With SevenNet-0+D3(BJ) (machine-learned potential), we obtain for neutral lithium at an interstitial site (Li_i) in SiGe (space group Cm, no. 8) (-2% biaxial strain in the (11-20) plane (cubic {110}), 32-atom supercell, Ge-rich conditions) a formation energy of -0.28 eV. With r²SCAN, we obtain for a neutral Sn-on-Ge antisite (site 1 of 3) in SnGe3Si2N8 (space group Pm) (42-atom cell, from the pure elements) a formation energy of 0.83 eV. With RPBE, we obtain for neutral aluminum on the magnesium site (Al_Mg) in MgAl2 (space group I4/mmm, no. 139) (27-atom simulation cell, Mg-rich chemical potentials) a formation energy of -0.05 eV. Calculations on neutral gold on the chlorine site (Au_Cl) in LiAuAsCl (space group Pmmn, no. 59) (pure-element reservoirs, 32-atom supercell) with PBE+D3 (remark: doubtful: it includes the strain energy of another functional's geometry) yield a formation energy of 2.96 eV. Calculations on a neutral missing bismuth atom (V_Bi) (site 3 of 3) in nevskite (bismuth monoselenide) (space group P-3m1, no. 164) (36-atom simulation cell, Se-rich chemical potentials) with SevenNet-0+D3(BJ) (machine-learned potential) yield a formation energy of 1.17 eV. Calculations on a neutral missing tellurium atom (V_Te) (next to 2 Hf and 1 Ti) in a sheet of HfTiTe4 (pure-element reservoirs, 36-atom supercell) with r2SCAN+D3(BJ) (remark: doubtful: it includes the strain energy of another functional's geometry) yield a formation energy of 2.38 eV. Calculations on a neutral missing cadmium atom (V_Cd) in AgCd2CCl (space group Pm, no. 6) (pure-element reservoirs, 30-atom supercell) with GGA-PBE yield a formation energy of 1.41 eV. Calculations on neutral aluminum on the gallium site (Al_Ga) in GaAlNAs (space group R3m, no. 160) (pure-element reservoirs, 28-atom supercell) with PET-OMAD-S (machine-learned potential) yield a formation energy of -0.62 eV. With r2SCAN+rVV10, we obtain for a neutral missing phosphorus atom (V_P) (4-fold site) in InBP2 (space group R3m, no. 160) (pure-element reservoirs, 28-atom supercell) a formation energy of -0.07 eV. With GGA-PBEsol, we obtain for neutral hydrogen at an interstitial site (H_i) in NiAs-type nickel monotelluride (32-atom simulation cell, Ni-rich chemical potentials) a formation energy of 0.89 eV. Calculations on a neutral missing oxygen atom (V_O) (next to 2 Sb) in TaSbO5 (space group Amm2, no. 38) (pure-element reservoirs, 28-atom supercell) with GGA-PBEsol (remark: doubtful) yield a formation energy of 2.38 eV. Calculations on a neutral missing chlorine atom (V_Cl) (site 1 of 3) in caesium manganese chloride (space group R3m, no. 160) (pure-element reservoirs, 30-atom supercell) with PET-OMat-S (machine-learned potential) yield a formation energy of 3.25 eV.